First-principles data

[r²SCAN] InAlF4 (Pnma), (010) surface: surface energy γ = 0.14 J m-2
[r²SCAN] Ca2BeSi3 (P6/mmm), (20-21) surface: surface energy γ = 0.95 J m-2
[r²SCAN] Al3 Mg1(110) slab (P4/mmm): surface energy γ = 0.91 J m-2
[r2SCAN+U] NiSnO3 (R-3), (10-17) surface: surface energy γ = 1.19 J m-2
[r2SCAN+rVV10] C4 K3 S1(0001) slab (P-3m1): surface energy γ = 0.16 J m-2
[r²SCAN] N3 Ti4(010) slab (Cmmm): surface energy γ = 1.86 J m-2
[r2SCAN+rVV10] Ta2In2CS2 (R-3m), (001) surface: surface energy γ = 0.44 J m-2
[r²SCAN] ordered BeSiAs1.5P0.5(210) slab (C2): surface energy γ = 1.10 J m-2
[r²SCAN] Bi1 Ge1 La4 Pb2 Sr1(11-1) slab (C2/m): surface energy γ = 0.82 J m-2
[r²SCAN] Ge4 La3 N11 Ti2(120) slab (Pc) (remark: may be polar): surface energy γ = 1.51 J m-2
[r²SCAN] Ag2 Au1(012) slab (Immm): surface energy γ = 0.99 J m-2
[r2SCAN+rVV10] As4 S5(012) slab (P21/m): surface energy γ = 0.19 J m-2